Calculated properties

Os4GeSi3 (space group No. 146), (11-20) plane strained biaxially by +1.5%
functional: HSE06@PBE
calculated electronic band gap: 0.84 eV

Sn2S3Te (space group No. 46)
functional: PBE
longest center-to-vertex distance in the S coordination polyhedron: 2.662 Å

Sn2CSi (space group No. 160)
functional: PBEsol
calculated density: 5.474 g cm⁻³
mean nearest-neighbour distance: 2.151 Å
lattice constant a: 3.864 Å
c-axis lattice parameter: 19.53 Å
average distance from the C site to its 4 nearest neighbors: 2.212 Å

SnGeSi2O8 (space group No. 1), -0.8% uniaxial strain parallel to [001]
functional: PBE
lattice constant a: 5.357 Å
length of lattice vector b: 5.584 Å
c-axis lattice parameter: 7.268 Å
calculated density: 2.957 g cm⁻³
mean nearest-neighbour distance: 1.678 Å
shortest center-to-vertex distance in the Sn coordination polyhedron: 1.930 Å